Simulation summary

With PET-OMAD-S (machine-learned potential), we obtain for L12 TiAl₃ in Pm-3m, cubic (uniaxial ε_[110] = +1%, ε⊥ = 0) (remark: without LO-TO splitting) a top optical phonon of 335 cm⁻¹.

Calculations on TaCo₂ in Cmmm, orthorhombic with PET-OMat-S (machine-learned potential) (remark: without LO-TO splitting) yield a top optical phonon of 263 cm⁻¹.